Calculated properties

IrNiP [P4/nmm] by r2SCAN meta-GGA => electronic DOS in a window of about ±0.2 eV centered on the Fermi energy 0.092 states/eV per atom, modulus of rigidity (Hill average) 81.36 GPa, isotropic Young's modulus in the Voigt–Reuss–Hill (VRH) scheme 220.8 GPa, elastic stiffness constant C11 340.0 GPa, elastic stiffness constant C12 187.1 GPa, elastic stiffness constant C13 205.8 GPa
Ta5Ag3 [C2/m], +0.8% biaxial strain in the (010) plane by TPSS => electronic DOS in a window of about ±0.2 eV centered on the Fermi energy 0.857 states/eV per atom
IrPt2Al4 [C2/m] by DFT (PBEsol) => electronic DOS in a window of about ±0.2 eV centered on the Fermi energy 0.337 states/eV per atom
W2Mo [Cmcm], +2.4% biaxial strain in the (001) plane by HSE06 hybrid DFT => electronic DOS in a window of about ±0.2 eV centered on the Fermi energy 0.355 states/eV per atom
CaCu3O4 [Cmmm] by DFT (PBEsol) => electronic DOS in a window of about ±0.2 eV centered on the Fermi energy 0.319 states/eV per atom, spin polarization around the Fermi energy 0.08 %, largest atomic spin magnetic moment 0.143 μ_B
In2Al2NAs3 [Amm2], +4.5% shear strain between [100] and [001] by SCAN (remark: doubtful: the average over energy may be far from the value at the Fermi level itself, and can even change the other way) => electronic DOS in a window of about ±0.2 eV centered on the Fermi energy 0.111 states/eV per atom
Ga8Pb [I4/mmm] by SOGGA (remark: doubtful) => electronic DOS in a window of about ±0.2 eV centered on the Fermi energy 0.407 states/eV per atom
Ba2AgAl [R3m] by SOGGA => electronic DOS in a window of about ±0.2 eV centered on the Fermi energy 0.800 states/eV per atom, mean carrier speed at the Fermi energy 2.629 10⁵ m/s
CoCu4Al2 [I4mm] by optB86b-vdW => electronic DOS in a window of about ±0.2 eV centered on the Fermi energy 0.715 states/eV per atom, spin polarization around the Fermi energy -52.06 %, largest atomic spin magnetic moment 1.482 μ_B
GdCuSi [P63/mmc], -1.5% biaxial strain in the (10-10) plane by DFT (PBEsol) => electronic DOS in a window of about ±0.2 eV centered on the Fermi energy 0.337 states/eV per atom, spin polarization around the Fermi energy 51.82 %, largest atomic spin magnetic moment 6.815 μ_B, strain energy 5.383 meV/atom, half-trace of the in-plane stress tensor (compression negative) -3.083 GPa
Hf2Mn3Fe [R-3m] by GAM => electronic DOS in a window of about ±0.2 eV centered on the Fermi energy 0.946 states/eV per atom, spin polarization around the Fermi energy 54.30 %, largest atomic spin magnetic moment 1.791 μ_B
TiMo2Cu [P4mm] by DFT-LDA => electronic DOS in a window of about ±0.2 eV centered on the Fermi energy 0.916 states/eV per atom, mean carrier speed at the Fermi energy 2.503 10⁵ m/s